First-principles data

Mo4BSi [P4/mcc], (101)-oriented surface, 9.2 Å film by DFT (PBEsol) -> electron work function 4.30 eV
LaTa2Fe3 [P4/mmm], (110)-oriented surface, 6.4 Å film by r2SCAN+rVV10 -> electron work function 3.69 eV
TaNbN [P-3m1], (11-20)-oriented surface, 9.3 Å film by DFT (PBEsol) -> electron work function 3.68 eV
YbHg2, film, in (11-20) orientation,, about 10 Å thick by DFT-LDA -> electron work function 4.12 eV